Simulation summary

Within HSE06+D3, AgCu2AsS4 (space group I-42m) is found to have a calculated direct gap Eg^dir of 1.57 eV, a calculated E_gap with SO coupling of 1.56 eV, a ρ of 4.83 g/cm3 and an energy relative to the most stable decomposition products of -3 meV/atom.

Within HSE06 hybrid DFT, BiTeOF7 (space group P-1) is found to have an enthalpy of formation of -2.0 eV/atom.

Within r2SCAN meta-GGA, Ti3TaN4 (space group Pm-3m) is found to have a magnetic moment per atom of 0.0 μB per atom.

Ra8SnO6 (space group I4/mmm) was studied in r2SCAN meta-GGA, where its magnetic moment per atom equals 0.0 μB per atom.

Within r2SCAN meta-GGA, NiPd2Pt2(102) (space group P4/mmm) is found to have a surface formation energy of 1.9 J m⁻².

L11 PtCu (space group R-3m) was studied in r2SCAN meta-GGA, where its enthalpy of formation equals -0.2 eV/atom.

Within r2SCAN meta-GGA, SrCdHf2O6 (space group Pmc21) is found to have an average volume per atom of 13 Å³ per atom.

Within r2SCAN meta-GGA, neutral Va_O in pyrite-type RuO2 (O-rich) is found to have a formation enthalpy of 3.8 eV.

Neutral Va_Mg in Mg9PtSi10P20 (space group I-4) (Mg-rich) was studied in r2SCAN meta-GGA, where its formation enthalpy equals 4.0 eV.

Rh3Al (space group I4/mmm) was studied in RPA on RPBE's orbitals, for r²SCAN's lowest face, where its surface energy in the random phase approximation equals 2.25 J m⁻².

Ba6PdTi23O54 (space group Pm) was studied in r2SCAN meta-GGA, where its enthalpy of formation equals -3.3 eV/atom.

Within r²SCAN, with faces that a learned potential relaxed and DFT didn't, LaSi (space group Cmcm) is found to have a formation energy of a 5 nm nanoparticle from MLIP-relaxed slabs (no DFT relaxation) of -0.582 eV/atom.

Within r2SCAN meta-GGA, Sc3Hf2Sn3 (space group P63/mcm) is found to have an average volume per atom of 23 Å³ per atom.

Within r2SCAN meta-GGA, Rh3Au3Zn4 (space group Pmma) is found to have an enthalpy of formation of -0.3 eV/atom.

Within DFT (PBEsol), the (21-30) surface of AcSi2 (space group P6/mmm) is found to have a WF of 3.6 eV.

Hf3NbC3N (space group Pm-3m) was studied in r2SCAN meta-GGA, where its ρ equals 11.82 g/cm3, its energy relative to the most stable decomposition products equals 7 meV/atom, its cohesive energy equals 7.87 eV/atom and its density of states at the Fermi level equals 0.25 per eV per atom.